Computed values

one-monolayer-thick SnS nanosheet adopting the SnS structure type, at +2% strain along the zigzag axis with the other axis held, in a form with no polar shift, on the polar form's lattice by r2SCAN+rVV10 (remark: not checked against measurements) -> total energy with respect to the polar structure 127.96 meV per 4-atom cell